## ordered ZnSe₀.₅Te₀.₅ (R3m, no. 160)
r2SCAN0 results
calculated minimum vertical band gap: 2.488 eV
measured: ZnSe0.5Te0.5 (alloy, F-43m): band gap 2.3 eV

## Cd₃Cu (Pmm2, no. 25)
DFT-HSE06 results
average volume per atom: 19.0 Å³ per atom